{"compound": "orthorhombic Ac2NiPo6", "space_group": "Amm2", "method": "r2SCAN+rVV10", "density [g/cm³]": 9.72, "energy above competing phases [meV/atom]": 108, "cohesive energy [eV/atom]": 3.89, "states at Fermi level [per eV per atom]": 0.38}
{"compound": "hexagonal Th2RhIrSi2", "space_group": "P-6m2", "method": "r2SCAN", "density [g/cm³]": 10.86, "energy above competing phases [meV/atom]": 37, "cohesive energy [eV/atom]": 6.68, "states at Fermi level [per eV per atom]": 0.95}
{"compound": "orthorhombic ZnAl2", "space_group": "Immm", "method": "r2SCAN", "density [g/cm³]": 4.23, "cohesive energy [eV/atom]": 2.84, "states at Fermi level [per eV per atom]": 0.357}
{"compound": "La3Ga5SiO14", "space_group": "P3", "lab value": "La3Ga5SiO14 (langasite, P321): density 5.7384 g/cm³ (single crystal, X-ray density, single-crystal X-ray diffraction)", "method": "r2SCAN", "density [g/cm³]": 5.73, "energy above competing phases [meV/atom]": 1, "cohesive energy [eV/atom]": 5.87}
{"compound": "hexagonal TbNiAl", "space_group": "P-62m", "method": "r2SCAN", "density [g/cm³]": 7.51, "energy above competing phases [meV/atom]": 6, "states at Fermi level [per eV per atom]": 0.75}
{"compound": "monoclinic K3Ni2P2", "space_group": "C2/m", "method": "PBEsol", "density [g/cm³]": 3.02, "states at Fermi level [per eV per atom]": 0.50}
{"compound": "BaPbO3", "space_group": "Imma", "lab value": "BaPbO3 (perovskite, Pm-3m): density 8.3 g/cm³", "method": "r2SCAN", "density [g/cm³]": 8.26, "energy above competing phases [meV/atom]": -30, "cohesive energy [eV/atom]": 4.59}
{"compound": "cubic perovskite strontium lithium hydride", "lab value": "density 2.877 g/cm³ (perovskite, X-ray powder diffraction)", "method": "r2SCAN+rVV10", "density [g/cm³]": 3.00, "energy above competing phases [meV/atom]": -27, "cohesive energy [eV/atom]": 2.75}